Computed values

Calculations on Sr2SbAs3O12 (P63/mcm) with HSE yield a calculated band gap of 5.21 eV.
With r²SCAN, we obtain for Al7Sc2Ta4 (R-3m, No. 166) a bulk modulus of 133 GPa.
Calculations on beta-zinc pyrovanadate (C2/m, No. 12) with r²SCAN yield a density of 4.30 g/cm³, an energy above competing phases of 23 meV/atom and a cohesive energy of 5.15 eV/atom.
With r²SCAN, we obtain for Pd15Se2 (Pmmm) a density of 10.44 g/cm³, an energy above competing phases of 52 meV/atom, a cohesive energy of 3.97 eV/atom and a states at Fermi level of 1.19 per eV per atom.
Calculations on tetragonal Ge3Nb5 with r²SCAN yield a density of 8.50 g/cm³, an energy above competing phases of 13 meV/atom, a cohesive energy of 6.02 eV/atom and a states at Fermi level of 0.45 per eV per atom. When it is measured, the density is 8.55 g/cm³ (W5Si3 type, X-ray density).
Calculations on Mn2AlB (Cmcm) with r²SCAN yield a volume of 11.2 Å³ per atom.
Calculations on TiWTe4 (P21/m) with r2SCAN+rVV10 yield an energy of formation of -0.42 eV per atom.
Calculations on CaGeMnO4 (P21/c, No. 14) with r2SCAN+U yield a calculated least direct gap of 2.30 eV.
Calculations on ordered Sc2AgGa0.5Al0.5 (P4/mmm, No. 123) with r²SCAN yield a shear modulus of 43 GPa and a Young's modulus of 111 GPa.
With r²SCAN, we obtain for Cu3In3Pb2Sn (P3m1, No. 156) a calculated band gap of 0.00 eV.
With r2SCAN+rVV10, we obtain for a (031)-oriented trinickel boride surface (Pnma, No. 62) (no spin) a surface energy of 2.85 J/m².
Calculations on BCo2O5Sc (Pbam, No. 55) with r²SCAN yield a density of 4.65 g/cm³, an energy above competing phases of 53 meV/atom and a cohesive energy of 6.06 eV/atom.
With r²SCAN, we obtain for Mg2Sc2Te5 (P63/mmc, No. 194) a bulk modulus of 27 GPa.
Calculations on a (013)-oriented LiTe surface (Pmmn, No. 59) with r2SCAN+D4 yield a surface energy of 0.11 J/m².
With r²SCAN, we obtain for a (331)-oriented calcium pyroantimonate surface (Fd-3m, No. 227) (remark: may be polar) a surface energy of 1.68 J/m².
Calculations on Co2FePd3 (P4/mmm, No. 123) with r²SCAN yield a bulk modulus of 187 GPa.
Calculations on Lu3O6Y (Ia-3, No. 206) with r²SCAN yield a density of 8.34 g/cm³, an energy above competing phases of 1 meV/atom and a cohesive energy of 7.28 eV/atom.
With HSE, we obtain for AgBiK4Te (R3m, No. 160) a calculated band gap of 0.99 eV.
Calculations on BaHfO6W2 (Amm2, No. 38) with r²SCAN yield a calculated least direct gap of 1.45 eV.
Calculations on AgAl2AsS2 (Cmc21, No. 36) with HSE06 with spin-orbit coupling where it matters, averaged at 300 K, over all directions yield a mean hole mass in HSE06 of 0.48 mₑ.
Calculations on AlCTh2 (P63/mmc, No. 194) with r²SCAN yield a volume of 24.3 Å³ per atom.
Calculations on a (210)-oriented AsZr3 surface (P42/n, No. 86) with r²SCAN yield a surface energy of 1.78 J/m².
With DD-RSH-CAM with spin-orbit coupling, we obtain for As2CuLiSr2 (P-6m2, No. 187) a calculated band gap of 1.25 eV.
With r²SCAN, we obtain for Co3NiPt5 (I4mm, No. 107) a net moment of 1.00 μB per atom.
Calculations on La3N4Th (Pm-3m, No. 221) with r²SCAN yield a volume of 18.2 Å³ per atom.
Calculations on BeAlRhO4 (Pnma) with HSE yield a calculated least direct gap of 3.74 eV, a density of 5.45 g/cm³ and an energy above competing phases of -7 meV/atom.
Calculations on a Be-on-Al substitution (Be_Al) in AlCsTe2 (I-42d, No. 122) with the study of a defect (r2SCAN+rVV10, against HSE06's band edges, with one trapped carrier's self-interaction removed) yield a dopant's formation energy in mid-gap of 0.08 eV.
With r²SCAN, we obtain for GeNb2O10Rb2Sr2 (Ccce, No. 68) a volume of 13.9 Å³ per atom.
Calculations on Au14Ba13Sb14 (P-3, No. 147) with r²SCAN yield a shear modulus of 26 GPa and a Young's modulus of 67 GPa.
With GGA-PBEsol, we obtain for P4Ta3V (Pmm2, No. 25) a volume of 14.8 Å³ per atom.
Calculations on Bi3AsTe3 (P21/m) with HSE (remark: without spin-orbit coupling) yield a calculated band gap of 0.38 eV.
Calculations on a (112)-oriented AgBa8F8Li3Na4Te8 surface (P-42m, No. 111) with r2SCAN+rVV10 yield a surface energy of 0.59 J/m².